Crystal, Space group, Case, Theory, Remark, Result
stibnite Sb2S3, Pnma, -, "a photovoltaic cell's simulation (drift-diffusion, with HSE06's gap and AMSET on r²SCAN's bands)", -, monochromatic cell efficiency η at 405 nm 37.6 %; FF under 405 nm laser irradiation 86 %; short-circuit responsivity under a 405 nm laser 327 mA/W; Voc (405 nm laser) 1.34 V
Ag2S3, "C2/c, No. 15", "light: 405, lifetime: 1, gap: HSE06, bands: semilocal", "a photovoltaic cell's simulation (drift-diffusion, with HSE06's gap and AMSET on r²SCAN's bands)", relaxed again to a b axis 11% shorter than its try's, monochromatic cell efficiency η at 405 nm 48.5 %; Voc (405 nm laser) 1.74 V; short-circuit responsivity under a 405 nm laser 315 mA/W; FF under 405 nm laser irradiation 88 %